Simulation summary

[DFT (r2SCAN)] Ac3AuO6 in P2/m: effective electron mass in the b direction = 0.70 m₀, electron mass 16° off the a-axis = 1.5 m₀, me* at 16° from the ab-plane normal = 5.1 m₀
[r2SCAN+rVV10] C10H9NO6 in P-1: zz component of the N electric-field-gradient tensor in its principal axis system = -2.28 ×10²¹ V/m², nitrogen electric field gradient (EFG) asymmetry parameter = 0.12, N quadrupolar coupling constant CQ (absolute value) = 1.13 MHz, highest NQR transition frequency for N = 0.878 MHz
[DFT (r2SCAN)] Sr3Zn11 in Immm: mean atoms-in-molecules (AIM) basin volume for Sr = 18.6 Å^3, mean atoms-in-molecules (AIM) basin volume for Zn = 20.1 Å^3
[DFT (r2SCAN)] Al₅Ni₅La₂ in Pm: electronic DOS at the Fermi energy = 0.63 per eV per atom
[DFT (r2SCAN)] CdYCsF₆ in Imma: average electron effective mass = 0.60 m₀
[DFT (r2SCAN)] Ga₂Sr₃Si₃ in Cmcm: mean atomic volume = 25 A^3/atom
[DFT (r2SCAN)] MgFe3Rh4 in Pmmm: volume magnetization μ0M = 1.45 T, electron spin polarisation at εF = -43 %
[r2SCAN with spin–orbit coupling] SrRbI₂Br in P4/mmm: r2SCAN Eg w/ SOC = 3.95 eV